Simulation summary

monoclinic C11H14ClNOS (P21); r²SCAN+rVV10; distance to the next valence band 0.00 eV
Bi6TiO8(PO4)2 (C2); r2SCAN meta-GGA; distance to the next valence band 0.01 eV
rhombohedral Ag7Nb(SO4)6 (R-3); r2SCAN meta-GGA; distance to the next valence band 0.00 eV
YAsOSe2 (P4/nmm); r²SCAN+rVV10; distance to the next valence band 0.00 eV
monoclinic LiBa2GaS4 (P21/m); r²SCAN+rVV10; distance to the next valence band 0.12 eV
monoclinic KAgY2Br8 (P2/m); r²SCAN+rVV10; distance to the next valence band 0.53 eV
monoclinic Ba4CePd3O12 (C2/m); r2SCAN meta-GGA; distance to the next valence band 0.08 eV
orthorhombic Ag5BiSe4 (Immm); r2SCAN meta-GGA; distance to the next valence band 0.40 eV
triclinic Rb2Cr2O7 (rubidium bichromate) (P-1); r2SCAN meta-GGA; distance to the next valence band 0.01 eV
C6H5BF2O2 (P21/c); r²SCAN+rVV10; distance to the next valence band 0.00 eV
Cd(CH4N2S)2(SCN)2·2H2O (P-1); r²SCAN+rVV10; distance to the next valence band 0.23 eV
orthorhombic RbSi3As3 (Pbam); r²SCAN+rVV10; distance to the next valence band 0.00 eV
rhombohedral AuGeP (R3m); r2SCAN meta-GGA; distance to the next valence band 0.00 eV
trigonal Ca6N3IBr2 (P-3m1); r2SCAN meta-GGA; distance to the next valence band 0.00 eV
tetragonal AgGaGeSe4 (I-4); r²SCAN+rVV10; distance to the next valence band 0.00 eV
orthorhombic Sr3Mo2N6 (Imm2); r2SCAN meta-GGA; distance to the next valence band 0.08 eV